First-principles data

## non-crystalline In–Ga–Zn oxide with [In]:[Ga]:[Zn] = 1:3:2, O atom (neighbours Ga at 1.88 Å (which has 5 O), Ga at 2.01 Å (5 O), Ga at 2.03 Å (5 O), Zn at 2.18 Å (5 O)), pristine structure from quench run 7, 1 eV line broadening, absolute energy scale set by the measured peak of ZnO
r²SCAN with half a core hole results
remark: not checked against measurements; a learned potential made the glass
O K-edge absorption cross section at the 1st of 2 peaks: 1.41 Mb
cross section at the 2nd of 2 maxima in the O K-edge NEXAFS: 1.04 Mb

## non-crystalline In–Ga–Zn oxide with [In]:[Ga]:[Zn] = 2:1:3, O atom (neighbours Ga at 1.78 Å (which has 4 O), Zn at 1.88 Å (4 O), Zn at 1.97 Å (4 O)), pristine structure from quench run 7, 1 eV line broadening, absolute energy scale set by the measured peak of ZnO
r²SCAN with a full core hole results
remark: not checked against measurements; a learned potential made the glass
O K-edge absorption cross section at the 1st of 2 peaks: 1.12 Mb
cross section at the 2nd of 2 maxima in the O K-edge NEXAFS: 0.88 Mb

## a-InGaZnO4 model prepared by cooling at 270 K/ps, O atom (neighbours Ga at 1.82 Å (which has 4 O), Ga at 1.94 Å (5 O), Zn at 1.99 Å (4 O)), pristine structure from quench run 8, 1 eV line broadening, absolute energy scale set by the measured peak of ZnO
LAK with a full core hole on r²SCAN geometries results
remark: not checked against measurements; a learned potential made the glass
O K-edge absorption cross section at the 1st of 4 peaks: 1.10 Mb
cross section at the 2nd of 4 maxima in the O K-edge NEXAFS: 0.63 Mb
absolute height of the 3rd of 4 oxygen K-edge absorption peaks: 0.57 Mb
photoabsorption cross-section σ at O K-edge peak 4 of 4: 0.65 Mb

## amorphous In-Zn oxide (In:Zn = 1:5), O atom (neighbours Zn at 1.84 Å (which has 3 O), Zn at 1.96 Å (4 O), Zn at 1.99 Å (3 O), Zn at 2.03 Å (4 O); 1.88 Å from the defect) at an O vacancy (charge 0; the missing O was bonded to 1 In and 4 Zn; nearest metals Zn at 1.7 Å, Zn at 1.7 Å, In at 2.3 Å, Zn at 2.3 Å and Zn at 2.4 Å), 1 eV broadening, energy scale calibrated to ZnO's measured peak
r²SCAN with half a core hole results
remark: not checked against measurements; a learned potential made the glass; it may ionize in a larger cell
O K-edge absorption cross section at the 1st of 4 peaks: 0.52 Mb
cross section at the 2nd of 4 maxima in the O K-edge NEXAFS: 0.84 Mb
absolute height of the 3rd of 4 oxygen K-edge absorption peaks: 1.13 Mb
photoabsorption cross-section σ at O K-edge peak 4 of 4: 0.57 Mb